Computed values

Crystal & Space group & Case & Theory & Remark & Result \\
\hline
URhGa & P-62m & Pb substituting for Ga, 16.7% Pb & hybrid DFT (HSE06) & - & D(E) averaged from about 0.4 eV below to about 0.4 eV above E$_F$ 0.477 states/eV per atom; degree of spin polarisation around E$_F$ -2.49 %; total magnetic moment per cell 13.87 Bohr magnetons; maximum local spin moment 1.976 Bohr magnetons \\
Ir$_2$AuZn$_3$ & Cmmm, no. 65 & neutral Zn on the Ir site, 24 atoms per supercell & hybrid DFT (HSE06) & - & D(E) averaged from about 0.4 eV below to about 0.4 eV above E$_F$ 0.203 states/eV per atom \\
PdAg3 & P63/mmc & neutral Ag-on-Pd antisite, 24-atom cell & DFT (r2SCAN) & - & D(E) averaged from about 0.4 eV below to about 0.4 eV above E$_F$ 0.238 states/eV per atom \\
LaYAsSb & R3m, no. 160 & neutral As on the Sb site, 28 atoms per supercell & hybrid DFT (HSE06) & - & D(E) averaged from about 0.4 eV below to about 0.4 eV above E$_F$ 0.085 states/eV per atom \\
Co$_4$Cu$_3$Ag$_3$Al$_4$ & P$\bar{1}$, no. 2 & - & DFT (r2SCAN) & - & D(E) averaged from about 0.4 eV below to about 0.4 eV above E$_F$ 0.609 states/eV per atom \\
ordered Hf$_{0.25}$Ti$_{0.75}$Si & Pmc2$_1$, no. 26 & neutral Ti vacancy (site 1 of 2), 32 atoms per supercell & HSE12s & - & D(E) averaged from about 0.4 eV below to about 0.4 eV above E$_F$ 0.353 states/eV per atom \\
La2Ni3AgSi4 & P-4m2 & - & DFT (r2SCAN) & - & D(E) averaged from about 0.4 eV below to about 0.4 eV above E$_F$ 0.494 states/eV per atom \\
NbW$_5$Mo$_2$ & I4/mmm, no. 139 & - & DFT (r2SCAN) & - & D(E) averaged from about 0.4 eV below to about 0.4 eV above E$_F$ 0.419 states/eV per atom \\
V4C2PS & P-6m2 & neutral S vacancy, 32-atom cell & DFT (LDA) & - & D(E) averaged from about 0.4 eV below to about 0.4 eV above E$_F$ 0.583 states/eV per atom \\
L12 Fe$_3$Ge & - & Ga atom occupying a Ge lattice site, site fraction 1/8 & DFT (r2SCAN) & - & D(E) averaged from about 0.4 eV below to about 0.4 eV above E$_F$ 0.459 states/eV per atom; degree of spin polarisation around E$_F$ -4.11 %; total magnetic moment per cell 61.85 Bohr magnetons; maximum local spin moment 2.726 Bohr magnetons \\
La$_4$AsTe$_7$ & P$\bar{4}$m2, no. 115 & neutral Te vacancy (site 3 of 5), 24 atoms per supercell & EV93 & doubtful & D(E) averaged from about 0.4 eV below to about 0.4 eV above E$_F$ 0.165 states/eV per atom \\
Au$_2$Zn$_3$ & P$\bar{3}$m1, no. 164 & Pd atom occupying an Au lattice site, site fraction 1/18 & DFT (r2SCAN) & - & D(E) averaged from about 0.4 eV below to about 0.4 eV above E$_F$ 0.329 states/eV per atom \\
hexagonal BCaCuNi$_{3}$ & P6/mmm & Co on the Cu site (Co$_\text{Cu}$), 1/6 substitution & r2SCAN+rVV10 & - & D(E) averaged from about 0.4 eV below to about 0.4 eV above E$_F$ 0.411 states/eV per atom; degree of spin polarisation around E$_F$ -13.68 %; total magnetic moment per cell 2.112 Bohr magnetons; maximum local spin moment 1.948 Bohr magnetons \\
ordered PtS$_{0.6}$Se$_{1.2}$Te$_{0.2}$ & P3m1, no. 156 & neutral Li interstitial, 45 atoms per supercell & DFT (r2SCAN) & - & D(E) averaged from about 0.4 eV below to about 0.4 eV above E$_F$ 0.277 states/eV per atom \\
ZrPdTe$_4$ & P$\bar{3}$m1, no. 164 & - & rMGGAC & - & D(E) averaged from about 0.4 eV below to about 0.4 eV above E$_F$ 0.327 states/eV per atom \\
MgRuIrSn & F$\bar{4}$3m, no. 216 & neutral Ru vacancy, 32 atoms per supercell & vdW-DF-cx & - & D(E) averaged from about 0.4 eV below to about 0.4 eV above E$_F$ 0.522 states/eV per atom \\
ZrMoAl$_6$ & P4/mmm, no. 123 & - & DFT (r2SCAN) & - & D(E) averaged from about 0.4 eV below to about 0.4 eV above E$_F$ 0.327 states/eV per atom \\
Ir$_{21}$AlCd$_2$ & Immm, no. 71 & - & r2SCAN+SOC & - & D(E) averaged from about 0.4 eV below to about 0.4 eV above E$_F$ 0.834 states/eV per atom \\
CsCl-type CoSi & - & - & vdW-DF-C09 & - & D(E) averaged from about 0.4 eV below to about 0.4 eV above E$_F$ 0.751 states/eV per atom; degree of spin polarisation around E$_F$ -25.77 %; maximum local spin moment 0.393 Bohr magnetons \\
Cu3Au-type TiPt$_3$ & - & In atom occupying a Pt lattice site, 8.33% In substitution & DFT (r2SCAN) & - & D(E) averaged from about 0.4 eV below to about 0.4 eV above E$_F$ 0.987 states/eV per atom \\
ZrIr5P & P4/mmm & neutral Ir-on-Zr antisite, 28-atom cell & DFT (LDA) & - & D(E) averaged from about 0.4 eV below to about 0.4 eV above E$_F$ 0.652 states/eV per atom \\
TaW3S7Te & P3m1 & - & rVV10 & - & D(E) averaged from about 0.4 eV below to about 0.4 eV above E$_F$ 0.227 states/eV per atom \\
Mg$_2$Rh$_6$C & Fm$\bar{3}$m, no. 225 & Ge atom occupying a C lattice site, site fraction 1/4 & hybrid DFT (HSE06) & - & D(E) averaged from about 0.4 eV below to about 0.4 eV above E$_F$ 0.602 states/eV per atom \\
ordered NbWS$_{3.5}$Te$_{0.5}$ & Cm, no. 8 & Bi atom occupying a Nb lattice site (6-fold site), site fraction 1/8 & rev-vdW-DF2 & doubtful: the cells may differ in a second way, such as a distortion that only some of them made, so their differences needn't come from the stated change & D(E) averaged from about 0.4 eV below to about 0.4 eV above E$_F$ 0.393 states/eV per atom \\
LaPtSn & P31m, no. 157 & - & DFT (LDA) & - & D(E) averaged from about 0.4 eV below to about 0.4 eV above E$_F$ 0.406 states/eV per atom \\
AuCu$_4$Sn$_3$ & Pmm2, no. 25 & Ag atom occupying an Au lattice site, site fraction 1/4 & vdW-DF-cx & - & D(E) averaged from about 0.4 eV below to about 0.4 eV above E$_F$ 0.399 states/eV per atom \\
Pt3Al & I4/mcm & Nb substituting for Al, 25% Nb & DFT (LDA) & - & D(E) averaged from about 0.4 eV below to about 0.4 eV above E$_F$ 0.491 states/eV per atom \\
Ti$_2$SiMoC$_4$ & P3m1, no. 156 & neutral Mo vacancy (site 1 of 2), 48 atoms per supercell & DFT-PBEsol & - & D(E) averaged from about 0.4 eV below to about 0.4 eV above E$_F$ 0.325 states/eV per atom \\
HfTi$_2$B$_4$ & Immm, no. 71 & Nb atom occupying a Ti lattice site, site fraction 1/10 & hybrid DFT (HSE06) & - & D(E) averaged from about 0.4 eV below to about 0.4 eV above E$_F$ 0.214 states/eV per atom \\
ordered Sc$_3$Mg$_{0.5}$Zn$_{0.5}$O & Fm$\bar{3}$m, no. 225 & - & MS0 & - & D(E) averaged from about 0.4 eV below to about 0.4 eV above E$_F$ 0.516 states/eV per atom; excess enthalpy over a mechanical mixture of Pm$\bar{3}$m Sc$_3$ZnO and Pm$\bar{3}$m Sc$_3$MgO 12.03 meV atom⁻¹ \\
Ba$_2$Pd$_4$ZnAs$_3$ & P$\bar{4}$m2, no. 115 & - & r2SCAN+SOC & - & D(E) averaged from about 0.4 eV below to about 0.4 eV above E$_F$ 0.477 states/eV per atom \\
TiFe$_3$Al$_2$ & P4/mmm, no. 123 & neutral C interstitial, 24 atoms per supercell & DFT (r2SCAN) & - & D(E) averaged from about 0.4 eV below to about 0.4 eV above E$_F$ 0.576 states/eV per atom; degree of spin polarisation around E$_F$ -28.72 %; total magnetic moment per cell 4.03 Bohr magnetons; maximum local spin moment 2.095 Bohr magnetons \\